Computed values

According to DFT (PBEsol), the (001) orthorhombic TaPt surface (Cmcm) (13.4 Å thick film) has a work function Φ of 5.0 eV.